Q: What does PBEsol give for Ba2 F6 Fe1 [No. 139] (ferromagnetic configuration)?
A: The formation energy is -3.16 eV/atom.

Q: What does LDA give for Al1 Ni1 Ru2 [No. 225] (under biaxial strain of -0.5% in the (001) plane)?
A: The DOS near EF (about ±0.2 eV) is 1.140 states/eV per atom and the average Fermi velocity is 2.756 10⁵ m/s.

Task: estimate the HSE12s result for Mo1 Ni2 Ta1 Ti2 [No. 99].
Answer: volume per atom 14.4 Å^3/atom

Task: estimate the PET-OMAD-S (machine-learned potential) result for Al3 As1 Ga1 Sb3 [No. 156] (remark: without LO-TO splitting).
Answer: highest-frequency Γ mode without LO–TO splitting 344 cm-1

Q: What does PBEsol give for Cd3 Hg2 Te6 Zn1 [No. 156] (under biaxial strain of +2.4% in the (0001) plane)?
A: The volume per atom is 34.1 Å^3/atom.

Q: What does r²SCAN+rVV10 give for Ir3 Si1 [No. 225]?
A: The volume per atom is 14.1 Å^3/atom.

Task: estimate the EAM (force field) result for Al5 Pt1 [No. 164] (remark: doubtful: it relaxed to a cell whose proportions differ from the given one's by over 8%).
Answer: volume per atom 15.9 Å^3/atom

Q: What does r2SCAN give for Pd2 Sn7 Y3 [No. 166]?
A: The volume per atom is 24.7 Å^3/atom.